amorphous SiO2 surface with an OH density of 4.1 nm⁻², reaction O-H* + MoCl5 → O-MoCl4* + HCl at a full inhibitor layer of acetic acid (bound by AcOH + OH* → C2H3O2* + H2O; 3.4 per nm²), less one molecule per cell,, A = 1.45 nm² per cell | optB88-vdW//r2SCAN+rVV10 (remark: not checked against measurements; one patch of a glass that a learned potential made; the slab has a lower form) | transition-state energy (relative to the separated reactants) 0.01 eV | activation barrier (from the adsorbed state) 1.15 eV | shift of the transition-state energy by the inhibitor (inhibited less uninhibited surface, each at its best site) 0.63 eV | reaction energy (from the separated reactants to the adsorbed products) -0.60 eV | reaction energy (from the separated reactants to the separated products) -0.33 eV
Ru(0001) surface with a full monolayer of hydrogen adsorbed at fcc sites, reaction HfCp(NMe2)3 → Hf(C5H5)(NMe2)2* + NMe2* (HfCp(NMe2)3 = (cyclopentadienyl)tris(dimethylamido)hafnium), A = 1.01 nm² per cell | optB88-vdW//r2SCAN+rVV10 (remark: r2SCAN+rVV10 missed its lab check on barriers; a lower path may exist; crowded by its periodic images) | transition-state energy (relative to the separated reactants) 0.95 eV
W (110), bare, reaction Mo(NtBu)2(NMe2)2 → Mo(NtBu)(NMe2)2* + NtBu* (Mo(NtBu)2(NMe2)2 = bis(tert-butylimido)bis(dimethylamido)molybdenum) at a full inhibitor layer of aniline (bound by aniline → C6H6N* + ½ H2; 2.0 per nm²), A = 1.48 nm² per cell | optB88-vdW//r2SCAN+rVV10 (remark: not checked against measurements; an unconfirmed saddle) | transition-state energy (relative to the separated reactants) 1.27 eV | activation barrier (from the adsorbed state) 2.54 eV | shift of the transition-state energy by the inhibitor (inhibited less uninhibited surface, each at its best site) 5.76 eV
NH2/NH-terminated amorphous Si3N4 (4.3 NH2/nm², 4.3 NH/nm²), reaction [CH3O3S]* + MoO2Cl2 → Cl* + [CH3O3S]MoO2Cl at a full inhibitor layer of methanesulfonic acid (bound by MeSO3H + NH2* → CH3SO3* + NH3; 3.4 per nm²), A = 1.16 nm² per cell | HSE06-D3(BJ)//r2SCAN+rVV10 (remark: not checked against measurements; from a constrained structure, not a true saddle; its edge-sharing tetrahedra may be unusually reactive; one patch of a glass that a learned potential made; the slab has a lower form) | transition-state energy (relative to the separated reactants) 1.56 eV | activation barrier (from the adsorbed state) 2.45 eV
amorphous HfO2 surface with an OH density of 6.7 nm⁻², reaction O-H* + SiPh(OMe)3 → O-SiPh(OMe)2* + MeOH (SiPh(OMe)3 = trimethoxy(phenyl)silane), A = 1.19 nm² per cell | rev-vdW-DF2//r2SCAN+rVV10 (remark: r2SCAN+rVV10 missed its lab check on barriers; one patch of a glass that a learned potential made; the saddle covers only part of the step) | transition-state energy (relative to the separated reactants) -0.65 eV
amorphous Al2O3 surface with an OH density of 7.2 nm⁻², reaction [C5HF6O2]* + MoCl5 → Cl* + [C5HF6O2]MoCl4 at a full inhibitor layer of hexafluoroacetylacetone (enol) (bound by Hhfac + OH* → C5HO2F6* + H2O; 2.7 per nm²), less one molecule per cell,, A = 1.11 nm² per cell | HSE06-D3(BJ)//r2SCAN+rVV10 (remark: not checked against measurements; from a constrained structure, not a true saddle; one patch of a glass that a learned potential made; the slab has a lower form; the true top may be higher) | transition-state energy (relative to the separated reactants) 0.67 eV | activation barrier (from the adsorbed state) 1.52 eV
organosilicate glass (SiCOH) with one methyl group to three Si (modelled as Si30C10O55H30), reaction Si-CH3 + NH3 → Si-NH2 + CH4 of one molecule with one Si-CH3 bond, lowest found in a search over such bonds | r2SCAN on r2SCAN+rVV10 geometries (remark: barely checked against measurements; the glass is a bond-switching model; probably about 0.2 eV too low, to judge by coupled cluster on molecules) | transition-state energy (relative to the free gas and the empty glass) 2.04 eV
bare TiN(100) slab, reaction [C2H6N]* + Ru(chd)(CO)3 → [C2H6N]Ru(chd)(CO)2* + CO (Ru(chd)(CO)3 = tricarbonyl(1,3-cyclohexadiene)ruthenium) at a full inhibitor layer of bis(dimethylamino)dimethylsilane (bound by SiMe2(NMe2)2 → SiC4H12N* + C2H6N*; 1.1 per nm²), less one molecule per cell,, A = 1.78 nm² per cell | optB88-vdW//r2SCAN+rVV10 (remark: not checked against measurements; from a constrained structure, not a true saddle) | transition-state energy (relative to the separated reactants) 1.01 eV | activation barrier (from the adsorbed state) 2.14 eV
Cu (111), bare, reaction HfCp(NMe2)3 → C11H22HfN3* + H* (by C-H scission; HfCp(NMe2)3 = (cyclopentadienyl)tris(dimethylamido)hafnium), A = 0.88 nm² per cell | RPBE//r2SCAN+rVV10 (remark: r2SCAN+rVV10 missed its lab check on barriers) | transition-state energy (relative to the separated reactants) 1.37 eV
Mo (110), bare, reaction AlEt3 → AlEt2* + Et* (AlEt3 = triethylaluminium) at a full inhibitor layer of butanethiol (bound by BuSH → C4H9S* + ½ H2; 5.9 per nm²), A = 1.54 nm² per cell | rev-vdW-DF2//r2SCAN+rVV10 (remark: not checked against measurements; a higher saddle may lie on the way; an unconfirmed saddle; the inhibitors move aside, over an unknown barrier) | transition-state energy (relative to the separated reactants) 2.88 eV | activation barrier (from the adsorbed state) 3.37 eV | shift of the transition-state energy by the inhibitor (inhibited less uninhibited surface, each at its best site) 5.04 eV